{"formula": "tantalum diffusion along the (10-13)[1-210] symmetric tilt grain boundary in hexagonal close-packed ruthenium", "xc": "RPBE", "remark": "the same calculation in r2SCAN missed its lab check", "energy of the substitutional Ta above the most stable state of Ta there [eV]": 0.00, "energy of the pair of substitutional Ta and a vacancy on Ru sites above the most stable state of Ta there [eV]": 1.88}
{"formula": "GB diffusion of Ta in the Σ5 (210)[001] symmetric tilt GB of fcc Cu", "xc": "RPBE", "remark": "the same calculation in r2SCAN missed its lab check", "energy of the substitutional Ta above the most stable state of Ta there [eV]": 0.00, "energy of the pair of substitutional Ta and a vacancy on Cu sites above the most stable state of Ta there [eV]": 0.09, "energy of the Ta interstitial or interstitialcy above the most stable state of Ta there [eV]": 0.05}
{"formula": "Ta diffusion along the Σ11 (113)[1-10] symmetric tilt grain boundary in fcc Ir", "xc": "RPBE", "remark": "the same calculation in r2SCAN missed its lab check", "energy of the substitutional Ta above the most stable state of Ta there [eV]": 0.00, "energy of the pair of substitutional Ta and a vacancy on Ir sites above the most stable state of Ta there [eV]": 1.25}